[HSE06] F5 Ga1 Zr1 (space group P2_1/c): theoretical Eg (direct) = 4.37 eV, theoretical band gap with SOC = 4.33 eV
[r²SCAN] C1 N1 S1 Zr3 (space group P-3m1): real part of the dielectric function at 633 nm = -8.9, ε″(633 nm) = 16